We ran GGA-PBEsol on the band of the torsion of OH bonded to Si (mixed with the torsion of OH bonded to Ge; one mode per cell) at the reacting site before the step Ge-O-H* + Hf(NMe2)4 → Ge-O-Hf(NMe2)3* + HNMe2 (earlier: GeCl4 binds at O-H and loses Cl as HCl, then H2O replaces the grafted group's Cl with OH, releasing HCl (three times)) on (101) surface of α-cristobalite SiO₂ with 4.9 Q³ silanols/nm² (supercell cross-section 1.6 nm²) (remark: such values missed their lab check in r2SCAN+rVV10; less sure, as it couples to atoms that were held) and found that its harmonic wavenumber is 613 cm-1.